Computed values

compound & symmetry & system & functional & remark & V/N [Å³ per atom] \\
\hline
ReFe$_{2}$Ni & No. 123 & under an applied pressure of 2.5 GPa & mBEEF & doubtful & 11.3 \\